DFT results

Compound  Symmetry  System  Functional  Remark  Result  experimental value
Mn₂NiAl₃  P4/mmm, no. 123  -  LDA  -  net magnetic moment μ 0.7 μB per atom  -
TiFeCoIn  F-43m, no. 216  -  LDA  -  electronic density of states near the Fermi level (within about 0.2 eV) 0.286 states/eV per atom; average vF 2.305 10⁵ m/s; GH 96.90 GPa; E_VRH 251.5 GPa; C11 322.1 GPa; C12 149.7 GPa  -
HfTi4S10  C2/m  -1.6% biaxial strain in the (001) plane  PBEsol0  -  theoretical band-gap energy 1.2 eV  -
Zr₂AgAuZn₂  P-6m2, no. 187  under an applied pressure of 7.5 GPa  HSE06  -  theoretical band-gap energy 0.0 eV  -
SnZn₄Se₄Te  R3m, no. 160  -  r2SCAN+rVV10  -  mean atomic volume 26 A^3/atom  -
Mg4LaGa3  P4/mmm  -  PBEsol  -  C33 99.69 GPa; C44 39.79 GPa; Poisson's ratio (Voigt–Reuss–Hill average) 0.226; polycrystalline P-wave velocity 4.923 km/s; polycrystalline shear wave velocity 2.928 km/s; Debye temperature from elastic wave velocities 343.7 K  -
ScAlN2  R-3m  at 2.5 GPa  r2SCAN  -  lowest ω_opt(Γ) (< 0 if imaginary) 229.2 cm^-1; isotropic average of the lattice thermal conductivity tensor at 300 K 30.24 W/m-K; phonon thermal conductivity perpendicular to the c-axis at 300 K 29.82 W/m-K; c-axis phonon thermal conductivity κph at T = 300 K 31.08 W/m-K; average lattice thermal conductivity of the isotopically pure crystal at 300 K 30.25 W/m-K  -
HfSnGe2O8  P2/m  -  HSE06  -  theoretical lowest direct band-gap energy E_dir 3.265 eV  -
In₅AlAs₂Sb₄  P3m1, no. 156  (0001) plane strained biaxially by -2%  MACE-MPA-0 (machine-learned potential)  -  mean atomic volume 32 A^3/atom  -
InGe  P4/mmm, no. 123  -  HSE06  -  lowest ω_opt(Γ) (< 0 if imaginary) 70.95 cm^-1  -
RuGe₂  C2/m, no. 12  under an applied pressure of 20 GPa  r2SCAN+SOC  doubtful: the average over energy may be far from the value at the Fermi level itself, and can even change the other way  electronic density of states near the Fermi level (within about 0.2 eV) 0.154 states/eV per atom  -
ZnSiN2  R3m  -  PET-OMat-S+D3(BJ) (machine-learned potential)  -  GH 92.46 GPa; E_VRH 235.6 GPa; C11 320.4 GPa; C12 108.1 GPa; C13 85.59 GPa; C33 365.1 GPa  -
ZrPtGa  P63/mmc  -  PET-OMat-S (machine-learned potential)  without LO-TO splitting  ω_max(Γ) 243 cm^-1  -
Zn₂HfSnO₆  P2₁/c, no. 14  -  LDA  -  CBM effective mass 0.27 m_e  -
AlAsSnSe  P3m1, no. 156  -  MACE-MPA-0+D3(BJ) (machine-learned potential)  -  C44 9.23 GPa; Poisson's ratio (Voigt–Reuss–Hill average) 0.243  -
As2Se3  P-3m1  at 1 GPa  r2SCAN+D3(BJ)  -  theoretical lowest direct band-gap energy E_dir 0.596 eV  As2Se3 (phase not stated) at ambient pressure: smallest direct gap = 2.0 eV (single crystal, 300 K, optical absorption)
NbCoPdSi₂  I-4m2, no. 119  -  TM  -  electronic density of states near the Fermi level (within about 0.2 eV) 0.566 states/eV per atom; near-EF spin polarization 34.04 %; largest on-site spin moment 0.401 μ_B  -
CoAlGe  P4/nmm, no. 129  -  PBEsol  -  theoretical band-gap energy 0.0 eV  -
BaGe₂Te₃  P-3m1, no. 164  -  revTPSS  -  CBM effective mass 0.17 m_e  -
Mg2Rh  I4/mcm  -  r2SCAN  -  crystallographic density Dx 4.559 g/cc; ⟨dNN⟩ 2.667 angstrom; cell parameter a 6.137 angstrom; c 5.860 angstrom; mean distance d_avg of the 10 nearest atoms from the Rh site 2.719 angstrom  -
YScPdZn  Amm2, no. 38  -  PBEsol  -  incompressibility 82 GPa  -
ordered AlAs₀.₅Sb₀.₅  R3m, no. 160  -  PBEsol  -  ΔEf -0.2 eV/atom  -
Cs₂CaO₂  P-3m1, no. 164  -  r2SCAN  -  ΔEf -1.8 eV/atom  -
TiTaW2  F-43m  -  EAM (force field)  without LO-TO splitting  ω_max(Γ) 266 cm^-1  -
α-PtO₂  P6₃mc, no. 186  (0001) plane strained biaxially by +1%  r2SCAN+D3(BJ)  -  lattice strain Δd/d0 of the (0001) planes -1.210 %  -
Si3CN4  Pm  -  r2SCAN+D3(BJ)  -  static dielectric constant κ 8  -
ZnCdHgO₃  P1, no. 1  -  PBEsol  -  polycrystalline shear wave velocity 1.421 km/s; Debye temperature from elastic wave velocities 195.7 K  -
K₂MgH₄  I4/mmm, no. 139  -  PET-OMat-S+D3(BJ) (machine-learned potential)  -  ΔEf -0.3 eV/atom  -
NiSi  Pmmn  +4.5% shear strain between [010] and [100]  PBEsol+DMFT  -  largest screened d-shell local moment in the paramagnetic phase 0.000 μ_B; maximum instantaneous local moment of a d shell 0.967 μ_B; quasiparticle mass enhancement 1.113  -
Mo₂Ru₂CoIrSi₆  Fmm2, no. 42  -  optB88-vdW  -  electronic density of states near the Fermi level (within about 0.4 eV) 0.448 states/eV per atom  -
CsNa₂SbS₄  I-42m, no. 121  -  r2SCAN  doubtful  directional harmonic mean hole mass ⟨1/mh*⟩⁻¹ 2.129 m_e  -
Cu2Ga2Te3S  C2  -  r2SCAN+rVV10+SOC  -  mean atomic volume 25 A^3/atom  -